According to r2SCAN+rVV10//rev-vdW-DF2, the reaction NH* → H* + N* on Mo(110) (remark: the same calculation in rev-vdW-DF2 missed its lab check) has an activation barrier from the adsorbed reactant of 1.21 eV.